Crystal; Symmetry; Functional; Result
La3AgGeTe7; P63; r2SCAN+rVV10 shifted to the HSE06 gap; "no(589 nm) 3.80; refractive index along the c axis at 589 nm 3.75"
monoclinic F4MnNa; P2_1/c; r2SCAN+U shifted to the HSE06 gap; "index of refraction at 589 nm almost perpendicular to the ab-plane 1.51; RI at 589 nm (along b) 1.53; RI at 589 nm (vibration direction 10° from a) 1.56"
triclinic C14H11N3O2S; P-1; r2SCAN+rVV10 shifted to the HSE06 gap; "RI at 589 nm (vibration direction 24° from a) 1.66; refractive index for 589 nm light polarised at an angle of 35° to the b-axis 2.00; n at 589 nm along the indicatrix axis 40° from the crystallographic c axis 2.16"
triclinic CoAu2(CN)8·8H2O; P-1; r2SCAN+rVV10 shifted to the HSE06 gap; "RI at 589 nm (vibration direction 12° from a) 1.50; refractive index for 589 nm light polarised at an angle of 11° to the b-axis 1.66; n at 589 nm along the indicatrix axis 27° from the crystallographic c axis 1.72"
tetragonal CrGeO6V; P4_2nm; r2SCAN+U shifted to the HSE06 gap; "no(589 nm) 3.37; refractive index along the c axis at 589 nm 3.08"
trigonal Bi2KNa5; P3m1; r2SCAN+rVV10 shifted to the HSE06 gap; "no(589 nm) 3.75; refractive index along the c axis at 589 nm 4.17"
monoclinic Bi2Rb3SmTe6; C2/m; r2SCAN+rVV10 shifted to the HSE06 gap; "n(589 nm, E ⊥ ab) 3.14; RI at 589 nm (along b) 3.92; a-axis refractive index at 589 nm 3.93"
C9H6IN; P21/c; r2SCAN+rVV10 shifted to the HSE06 gap; "RI at 589 nm (along b) 1.83; RI at 589 nm (vibration direction 10° from a) 2.10; n at 589 nm along the indicatrix axis 20° from the crystallographic c axis 2.24"
monoclinic CrP2RbSSe6; C2; r2SCAN+rVV10 shifted to the HSE06 gap; "n(589 nm, E ⊥ ab) 2.60; RI at 589 nm (along b) 2.80; a-axis refractive index at 589 nm 2.88"
triclinic AuBr2Se6; P-1; r2SCAN+rVV10 shifted to the HSE06 gap; "RI at 589 nm (vibration direction 26° from a) 2.49; n at 589 nm along the indicatrix axis 28° from the crystallographic c axis 2.98; refractive index for 589 nm light polarised at an angle of 40° to the b-axis 3.29"
trigonal InIrLaO6; P-31c; r2SCAN shifted to the HSE06 gap; "no(589 nm) 3.47; refractive index along the c axis at 589 nm 2.98"
rhombohedral Cs2MnO12W3; R-3m; r2SCAN+U shifted to the HSE06 gap; "no(589 nm) 2.33; refractive index along the c axis at 589 nm 2.51"
PrTmS3; P21/m; r2SCAN shifted to the HSE06 gap; "n at 589 nm along the indicatrix axis 24° from the crystallographic c axis 2.76; RI at 589 nm (along b) 2.77; RI at 589 nm (vibration direction 13° from a) 2.79"
orthorhombic HgNa2Te2; Ibam; r2SCAN+rVV10 shifted to the HSE06 gap; "a-axis refractive index at 589 nm 3.33; RI at 589 nm (along b) 3.52; refractive index along the c axis at 589 nm 3.73"
Pr2CuO4; Cmce; r2SCAN shifted to the HSE06 gap; "a-axis refractive index at 589 nm 2.31; RI at 589 nm (along b) 2.08; refractive index along the c axis at 589 nm 2.37"
monoclinic F7Hg3K; C2/m; r2SCAN shifted to the HSE06 gap; "n at 589 nm along the indicatrix axis 57° from the crystallographic c axis 1.69; RI at 589 nm (vibration direction 30° from a) 1.69; RI at 589 nm (along b) 1.75"